AgAu2RhSc4 (10-10) surface [R-3m], 4.1 Å slab
functional: PBEsol
remark: doubtful
density of states within about 0.2 eV of the Fermi energy: 1.138 states/eV per atom